First-principles data

formula & symmetry & case & theory & remark & result \\
\hline
Pb3SSeTe & P21/m & - & PBEsol & - & ΔH_f -0.4 eV/atom \\
Mg2Rh5AlB2 & P4/mbm & substitutional gallium on the boron site, substitution level 1/8 & SevenNet-l3i5 (machine-learned potential) & - & substitutional energy 1.3 eV \\
TiMo6Co & C2/m & neutral Mo vacancy (next to 1 Co, 10 Mo and 3 Ti), 24-atom cell & r2SCAN & - & mean outward displacement of first-shell atoms from the defect site -0.016 Å; maximum host-atom displacement Δr_max 0.073 Å \\
Co8Cu & I4/mmm & (0 0 1) slab, 7.0 Å thick film & PBEsol & - & net magnetic moment μ 1.5 μ_B/atom \\
In2CoNiSb2 & - & (11-20) film, about 9 Å thick ({110} on the underlying cubic axes), with Ag for the outermost Co & WC & - & near-Fermi-level density of states (DOS, window half-width ≈ 0.2 eV) 0.364 states/eV per atom \\
MgVO3 & Cmcm & substitutional nickel on the vanadium site, doped with 25% nickel & PBEsol & doubtful: the moment doesn't fit the electron count, so bands are partly filled on this k-mesh & total magnetic moment per cell 2.641 μB; max. atomic spin moment m_s 1.671 μB \\
CaAuGa & C2/m & (1 1 0) slab, 7.8 Å thick film & HSE06 & doubtful: it includes the strain energy of another functional's geometry & surface energy σ 1.2 J/m² \\
Mg2MnI6 & P-31m & sheet, 2 layers & HISS & - & net magnetic moment μ 0.6 μ_B/atom \\